Simulation summary

Q: What does DD-r²SCANH give for SrZrTeO6 (P312) (pressure: 3 GPa)?
A: The calculated minimum vertical band gap is 6.086 eV and the median optical transition energy is 12.71 eV.